First-principles data

## initially bare m-ZrO2(-111) after adsorption of 5.3 HBr/nm², 1.33 nm² supercell
HSE06//r2SCAN+rVV10 results
remark: a rebuilt layer, which a real surface needn't reach
highest occupied state of the slab's upper half relative to the vacuum level: -7.74 eV
LUMO level of the upper half of the slab relative to vacuum: -3.70 eV

## Si(001) with an overlayer of SiO2 (model 2), O atom (bonded to 2 Si at 1.64 Å with an angle of 158°; 3.9 Å from the defect's centre; 2.5 Å into the amorphous SiO2 from the interface) at a regular Si-Si bond with added H and OH (charge 0; 0.6 Å into the Si from the interface) in a stack
r2SCAN ΔSCF on HSE06 geometries results
remark: atoms' shifts narrowly missed their lab check; one small model of the interface
defect-induced shift in the O 1s binding energy of the same atom: 0.30 eV

## electron ionization of gaseous AlF3(C2H4) with neutral loss of AlF3 to leave C2H4⁺ and 2 free electrons
r2SCAN-D4//ωB97X-D3(BJ) results
remark: not checked against measurements
thermodynamic energy threshold E_thr at 0 K: 10.93 eV

## Ti3Rh5 in Pbam, No. 55, r²SCAN geometry, c < a < b setting
HSE06 hybrid DFT results
ballistic conductance per unit area across the (001) plane: 0.405 ×10¹⁵ S/m²
ballistic conductance per unit area across the (100) plane: 0.339 ×10¹⁵ S/m²
ballistic conductance per unit area across the (010) plane: 0.431 ×10¹⁵ S/m²
ballistic conductance per unit area across the (110) plane: 0.359 ×10¹⁵ S/m²
ballistic conductance per unit area across the (101) plane: 0.375 ×10¹⁵ S/m²
ballistic conductance per unit area across the (011) plane: 0.408 ×10¹⁵ S/m²